* BN (P-6m2), +1.5% biaxial strain in the (0001) plane: LDA energy relative to the unstrained structure 12.92 meV per atom, average in-plane stress (σxx + σyy)/2 (tensile > 0) 16.23 GPa